Computed values

Hf$_{2}$TaSe$_{3}$Te$_{3}$ (space group P3m1), -4.5% (0001) biaxial strain by rVV10 (remark: without LO-TO splitting) => highest zone-center phonon frequency 234 cm-1
Rb$_{2}$LuAgCl$_{6}$ (space group Fm$\bar{3}$m) by PBEsol (remark: without LO-TO splitting) => highest zone-center phonon frequency 307 cm-1
Sc$_{3}$In$_{3}$AlN$_{7}$ (space group R3m) by PBEsol (remark: without LO-TO splitting) => highest zone-center phonon frequency 638 cm-1
Sc$_{4}$S$_{3}$ (space group R$\bar{3}$m) by rVV10 (remark: without LO-TO splitting) => highest zone-center phonon frequency 320 cm-1
Au₂SSnTe₃Zn (space group Cm) by PBEsol (remark: without LO-TO splitting) => highest zone-center phonon frequency 269 cm-1
hexagonal Mg$_{3}$BN$_{3}$, +1.5% (0001) biaxial strain by HSE06 (remark: without LO-TO splitting) => highest zone-center phonon frequency 1862 cm-1
Rb2KAu3Sb2 (space group R-3m), at 2 GPa by PBEsol (remark: without LO-TO splitting) => highest zone-center phonon frequency 197 cm-1
AgBiOSe (space group P4/nmm) by HSE06 (remark: without LO-TO splitting) => highest zone-center phonon frequency 419 cm-1
Ca2V2O7 (space group C2/m) by PET-OMat-S (machine-learned potential) (remark: without LO-TO splitting) => highest zone-center phonon frequency 898 cm-1
TaV2SiC4 (space group P3m1), -2% biaxial strain in the (10-10) plane by r2SCAN (remark: without LO-TO splitting) => highest zone-center phonon frequency 777 cm-1
V$_{2}$Fe (space group Fddd) by PBEsol (remark: without LO-TO splitting) => highest zone-center phonon frequency 335 cm-1
ZrTaGaC (space group P$\bar{3}$m1) by r2SCAN (remark: without LO-TO splitting) => highest zone-center phonon frequency 629 cm-1
SrAlSn$_{3}$ (space group I4mm) by PBEsol (remark: without LO-TO splitting) => highest zone-center phonon frequency 275 cm-1
RbNaCdF$_{6}$ (space group P312), shear strain of +1.5% between the [11$\bar{2}$0] and [0001] directions by CHGNet 0.3.0 (machine-learned potential) (remark: without LO-TO splitting) => highest zone-center phonon frequency 312 cm-1
LuScIn$_{2}$N$_{4}$ (space group R$\bar{3}$m) by r2SCAN (remark: without LO-TO splitting) => highest zone-center phonon frequency 605 cm-1
TaRuCoCu (space group F$\bar{4}$3m) by PBEsol (remark: without LO-TO splitting) => highest zone-center phonon frequency 215 cm-1